DFT results

| Formula | Symmetry | Case | Functional | Remark | Result |
|---|---|---|---|---|---|
| beta-Si3N4 | - | C_N–B_Si complex, charge +2, C1 symmetry, local vibrational mode: the highest of 3, mainly a stretch of N-C | HSE06 at r2SCAN's lattice | - | harmonic wavenumber 1384 cm-1 |
| Si | - | C_i–In_Si complex, charge -1, Cs symmetry, local vibrational mode: the 2nd highest of 3 | PBEsol at r2SCAN's lattice | - | harmonic wavenumber (64-site cell, one k-point) 800 cm-1 |
| α-quartz SiO2 | P3221 | Al on Si's site next to Mg on Si's site, charge -1, C1 symmetry, local vibrational mode: the only one, an asymmetric O-O-Si stretch, in a phonon gap | PBEsol at r2SCAN's lattice | its lab check passed, but had no case like this; may lie within the host's longitudinal optical band | harmonic wavenumber 896 cm-1 |
| hydroxylated monoclinic HfO2(-111), with 2.3 terminal OH and 2.3 bridging OH per nm² | - | band of the skeletal bend at C bonded to C and three F (mixed with the skeletal bend at Hf bonded to seven O; skeletal bend at C bonded to C and two O; the 4th highest in wavenumber of 4 such; one mode per cell) at the reacting site after the step OH* + CF3COOH → O2CCF3* + H2O, 1.3 nm² cell | PBEsol | such values missed their lab check in r2SCAN+rVV10; the product may have lower forms | harmonic wavenumber 317 cm-1 |